Cu2TlTe2(101) surface [I4/mmm, #139], 11.7 Å thick film | DFT-PBE | electronic DOS in a window of about ±0.2 eV centered on the Fermi energy: 0.437 states/eV per atom
Ba3CdF8 [Pm, #6], La on the Ba site (site 1 of 3), site fraction 1/6 | DFT-PBEsol (remark: doubtful) | substitution energy: -0.2 eV
MnNiCl2I2 [Cm], sheet, 2 layers | rev-vdW-DF2 | highest spin moment of any atom: 4.350 μ_B
Hf3ZrO8 [I-42m], neutral Hf vacancy (site 2 of 2), 24-atom cell | vdW-DF-cx | net μ_spin per cell: 4 μ_B | highest spin moment of any atom: 0.612 μ_B